Calculated properties

Crystal & Symmetry & Case & Functional & Remark & Result \\
\hline
InSc3O & No. 221 & uniaxially strained by +0.5% along [111] & DFT (PBEsol) & - & mean atomic volume 17.0 Å^3/atom \\
Fe7ScZr & No. 8 & - & DFT (r2SCAN) & - & average DOS within approximately ±0.2 eV of the Fermi level 0.553 states/eV per atom; spin polarization near the Fermi level -29.65 %; maximum site-projected spin moment 2.566 Bohr magnetons \\
ordered In0.5Ga2.5BP4 & No. 160 & - & DFT (r2SCAN) & doubtful: the gap is so narrow that the bands may be inverted & harmonic average of the effective mass of holes over crystal directions 0.357 m₀ \\
Sr2CdH6 & I4/mmm & - & SCAN+rVV10 & - & me* 0.45 m₀ \\
Cs2PtBi2 & Cmcm & on the lattice of Cs2PtSb2 & DFT (r2SCAN) & - & bulk modulus B0 18 GPa \\
Na2CsP & No. 225 & - & DFT (PBEsol) & without LO-TO splitting & highest Γ-point phonon frequency 141 cm-1 \\
FeCuGa2 & P4/mmm & -1.2% uniaxial strain along [001] & PBEsol+DMFT & - & max. long-lived d moment (PM state) 1.054 Bohr magnetons; max. d-shell μ_inst 1.917 Bohr magnetons; mass enhancement factor 2.679 \\
NiCu5Co4 & No. 10 & - & EV93 & - & magnetic moment 0.73 μB per atom \\